DFT results

formula  system  method  remark  result
reaction Rh(acac)(cod)* → Rh(cod)* + acac* on Rh(111) precovered with 5.1 O per nm²  1.57 nm² cell, acac: acetylacetonate, cod: 1,5-cyclooctadiene  rev-vdW-DF2  this method missed its lab check on clean surfaces' barriers; DFT didn't follow the whole path  energy barrier for the surface reaction from the adsorbed initial state 0.36 eV; transition-state energy relative to the gas-phase reactant -1.52 eV
SiF2N(CH3)2* → SiFN(CH3)2* + F* on Co/Si-terminated CoSi2(110)  -  r2SCAN+rVV10//rev-vdW-DF2  the same calculation in rev-vdW-DF2 missed its lab check; the top lies below the separated reactants or products  energy barrier for the surface reaction from the adsorbed initial state 0.69 eV
the reaction Ni(NO)* → Ni* + NO* on Ni/Si-terminated NiSi(010) (axes b < a < c)  -  optB88-vdW//rev-vdW-DF2  the same calculation in rev-vdW-DF2 missed its lab check  energy barrier for the surface reaction from the adsorbed initial state 0.45 eV
dissociation of SiH3Cl* into SiH3* and Cl* on the Si-terminated NbSi2(10-12) surface precovered with 13.7 Si atoms/nm²  in-plane cell area 1.53 nm²  r2SCAN+rVV10//rev-vdW-DF2  the same calculation in rev-vdW-DF2 missed its lab check on clean surfaces' barriers; the layer has a lower arrangement that the search missed  energy barrier for the surface reaction from the adsorbed initial state 0.68 eV; transition-state energy relative to the gas-phase reactant 0.30 eV
RuCl4* dissociation to RuCl3* + Cl* on Zn/Ru(0001) with 15.7 Zn atoms/nm²  cell cross-section 1.02 nm^2  RPBE//rev-vdW-DF2  -  energy barrier for the surface reaction from the adsorbed initial state 0.51 eV; transition-state energy relative to the gas-phase reactant -1.37 eV; TS energy shift, covered minus clean surface, gas-referenced 2.26 eV
reaction Al(N(CH3)2)(Me-amd)* → Al(N(CH3)2)* + Me-amd* on Al/Cu-terminated η2-CuAl(001) (axes b < c < a)  Me-amd: N,N'-dimethylacetamidinate  rev-vdW-DF2  this method missed its lab check; the saddle has no imaginary mode on a rigid slab; DFT didn't follow the whole path  energy barrier for the surface reaction from the adsorbed initial state 1.09 eV
splitting of chemisorbed Al(CH2CHCH2)Cl into adsorbed Al(CH2CHCH2) and a chlorine adatom on Al-terminated NiAl(100)  -  rev-vdW-DF2  this method missed its lab check  energy barrier for the surface reaction from the adsorbed initial state 0.27 eV
surface reaction CH3CH2CH2* → CH3CHCH2* + H* over θ-CuAl2(101) (Al/Cu termination)  -  optB88-vdW//rev-vdW-DF2  the same calculation in rev-vdW-DF2 missed its lab check  energy barrier for the surface reaction from the adsorbed initial state 1.26 eV
the reaction Ti(C6H6)2* → Ti(cyclo[CCHCHCHCHCH])(C6H6)* + H* on Si-terminated C54-TiSi2(111) precovered with 5.5 I per nm²  1.82 nm² cell  RPBE//rev-vdW-DF2  the barrier may be too low, as DFT didn't follow the whole path; the reactant is unbound in this method, so this means little  energy barrier for the surface reaction from the adsorbed initial state 1.73 eV
surface step chd* → cyclo[CH2CHCHCHCHCH]* + H* on the Ir(111) surface carrying 6.8 preadsorbed Cl per nm²  1.03 nm² cell, chd: 1,3-cyclohexadiene  RPBE//rev-vdW-DF2  the barrier may be too high, as the path starts above the reactants' lowest state; the layer rearranges into a higher form than its reference, and a lower one may exist; the reactant is unbound in this method, so this means little  energy barrier for the surface reaction from the adsorbed initial state 0.73 eV
ligand dissociation step Al(C2H5)(acac)(ad) → Al(C2H5)(ad) + acac(ad) on the Al/Ru-terminated (110) face of RuAl  acac: acetylacetonate  optB88-vdW//rev-vdW-DF2  the same calculation in rev-vdW-DF2 missed its lab check; DFT didn't follow the whole path  energy barrier for the surface reaction from the adsorbed initial state 0.84 eV
the reaction Si3H8* → SiH3SiH2* + SiH3* on Si-terminated tetragonal MoSi2(112) precovered with 8.1 Cl per nm²  1.24 nm² cell  rev-vdW-DF2  this method missed its lab check on clean surfaces' barriers; the surface itself rearranges; the layer has a lower arrangement that the search missed; the layer rearranges into a higher form than its reference, and a lower one may exist; may include a further rebuilding of the surface; DFT didn't follow the whole path  energy barrier for the surface reaction from the adsorbed initial state 2.79 eV
ZrBr3* → ZrBr2* + Br* step on Al-terminated D0₂₃-ZrAl3(110)  -  optB88-vdW//rev-vdW-DF2  the same calculation in rev-vdW-DF2 missed its lab check  energy barrier for the surface reaction from the adsorbed initial state 0.27 eV
N2* → 2 N* on the Al-terminated (10-11) surface of Ni2Al3  -  r2SCAN+rVV10//rev-vdW-DF2  the same calculation in rev-vdW-DF2 missed its lab check  energy barrier for the surface reaction from the adsorbed initial state 1.14 eV; transition-state energy relative to the gas-phase reactant -0.21 eV
reaction MoO2(CH3C(O)CHC(CH2)O)(acac)* → MoO2(acac)* + CH3C(O)CHC(CH2)O* on Mo(111)  acac: acetylacetonate  RPBE//rev-vdW-DF2  -  energy barrier for the surface reaction from the adsorbed initial state 0.38 eV
reaction HfH(NH2)CpCl2* → Hf(NH2)CpCl2* + H* on Hf/N-terminated HfN(100)  -  optB88-vdW//rev-vdW-DF2  the same calculation in rev-vdW-DF2 missed its lab check  energy barrier for the surface reaction from the adsorbed initial state 0.91 eV
CN* → C* + N* on Pt(111)  -  rev-vdW-DF2  this method missed its lab check; the saddle has no imaginary mode on a rigid slab; a much lower path may exist  energy barrier for the surface reaction from the adsorbed initial state 1.56 eV
dissociation of MoO2Br2* into MoO2Br* and Br* on the Si-terminated Mo3Si(110) surface precovered with 8.9 Si atoms/nm²  in-plane cell area 1.35 nm²  RPBE//rev-vdW-DF2  -  energy barrier for the surface reaction from the adsorbed initial state 0.09 eV; transition-state energy relative to the gas-phase reactant -0.83 eV; TS energy shift, covered minus clean surface, gas-referenced 0.24 eV
the reaction SiH2I2* → SiH2I* + I* on Si-terminated MnP-type RhSi(011) (axes b < a < c) precovered with 4.4 CH2CHCH2 per nm²  1.58 nm² cell  RPBE//rev-vdW-DF2  the layer rearranges into a higher form than its reference, and a lower one may exist; a lower path may have been missed; the saddle is mainly another motion than the bond's breaking; the reactant is unbound in this method, so this means little  energy barrier for the surface reaction from the adsorbed initial state 3.53 eV